In4Al3As6Sb [#160] by PET-OMAD-S (machine-learned potential) (remark: without LO-TO splitting) => highest-frequency Γ mode without LO–TO splitting 355 cm^-1
ZrSeTe [#156], (0001) biaxial strain, ε = +1.2% by MGGAC => density of electronic states g(E) within roughly 0.2 eV on either side of the Fermi level 0.145 states/eV per atom